{"formula": "Hf(NMe2)4 adsorbed on bare Ge(111), with adatoms and rest atoms (2×2)", "case": "coverage 0.60 per nm², intact", "xc": "ωB97M-V//r2SCAN+rVV10", "remark": "the same calculation in r2SCAN+rVV10 missed its lab check", "adsorption energy (negative if bound) [eV]": -1.58}
{"formula": "rutile SnO2", "sg": "P4_2/mnm", "case": "mercury substituting for tin, total magnetization (μB): 2 for q = 0, 1 for q = -1", "xc": "r2SCAN + one-dimensional multiphonon theory with HSE06 coupling", "remark": "from an extrapolated curve; depends on where the coupling is taken; such values missed their lab check badly, and real capture can be far faster", "direct multiphonon capture cross-section at 300 K (electron capture at charge 0) [cm²]": 2.3e-15}